Formula, System, Functional, Remark, Result
rutile TiO₂ supercell (16 formula units) containing 1 oxygen vacancy and 2 Er substituting for Ti, "minimum-energy configuration among those examined, no residual stress, sp. gr. P1, rutile parent-cell axes (a ≤ b)", PBEsol on r2SCAN+rVV10 geometries, not checked against measurements; the rutile cell can't hold a distortion that may lower it, mean Born effective charge Z*aa of O -2.81 e; site-averaged b-axis Born effective charge of oxygen -2.80 e; Born effective charge along c averaged over all O ions -3.34 e
rutile-based superlattice of TiO₂ and SiO₂ layered parallel to the (001) plane, "unstressed stack of alternating 3- and 3-cation-plane slabs, Amm2 space group, ideal rutile coordinate system with b ≥ a", PBEsol on r2SCAN+rVV10 geometries, not checked against measurements, mean Born effective charge Z*aa of O -2.41 e; site-averaged b-axis Born effective charge of oxygen -2.41 e; Born effective charge along c averaged over all O ions -2.71 e
perovskite-structured PbTiO₃, "(001) film, biaxial ε∥ = 0%, SG Amm2, pc axes a ≤ b", PBEsol on r2SCAN+rVV10 geometries, not checked against measurements, mean Born effective charge Z*aa of O -3.21 e; site-averaged b-axis Born effective charge of oxygen -3.21 e; Born effective charge along c averaged over all O ions -3.41 e
rutile TiO₂ supercell (8 formula units) containing 1 oxygen vacancy and 2 Al substituting for Ti, "lowest-energy configuration found, (001) film under +2% biaxial strain, space group Cm, ideal rutile axes with a ≤ b", PBEsol on r2SCAN+rVV10 geometries, not checked against measurements, mean Born effective charge Z*aa of O -2.45 e; site-averaged b-axis Born effective charge of oxygen -2.45 e; Born effective charge along c averaged over all O ions -3.02 e
Be-alloyed rock-salt MgO containing 1 Be in place of Mg per 16 formula units, "(001) film clamped to the lattice of TiN, space group Cm, pseudocubic axes a ≤ b", PBEsol on r2SCAN+rVV10 geometries, not checked against measurements, mean Born effective charge Z*aa of O -1.98 e; site-averaged b-axis Born effective charge of oxygen -1.98 e; Born effective charge along c averaged over all O ions -1.96 e
perovskite-structured LaAlO₃, "(110) epitaxial film at a biaxial misfit strain of 0%, R3̄c phase, pseudocubic axes chosen so that a ≤ b", PBEsol on r2SCAN+rVV10 geometries, not checked against measurements; its symmetry isn't settled, mean Born effective charge Z*aa of O -2.45 e; site-averaged b-axis Born effective charge of oxygen -2.45 e; Born effective charge along c averaged over all O ions -2.45 e
rutile-phase TiO₂ with 1 substitutional Ge on the Ti sublattice per 8-formula-unit supercell, "(001) epilayer with 0% strain along both in-plane directions, space group C2/m, axes as in undistorted rutile, ordered a ≤ b", PBEsol on r2SCAN+rVV10 geometries, not checked against measurements, mean Born effective charge Z*aa of O -2.95 e; site-averaged b-axis Born effective charge of oxygen -2.95 e; Born effective charge along c averaged over all O ions -3.56 e
rutile TiO₂ with 1 Ti replaced by Al and 1 interstitial hydrogen in a supercell of 8 formula units, "(110) layer lattice-matched by strain to SnO₂, lowest in energy of the arrangements tried, space group P1, parent rutile cell axes with a ≤ b", PBEsol on r2SCAN+rVV10 geometries, not checked against measurements, mean Born effective charge Z*aa of O -2.68 e; site-averaged b-axis Born effective charge of oxygen -2.59 e; Born effective charge along c averaged over all O ions -2.74 e; mean Born effective charge Z*aa of H 0.73 e; site-averaged b-axis Born effective charge of hydrogen 0.61 e; Born effective charge along c averaged over all H ions 0.46 e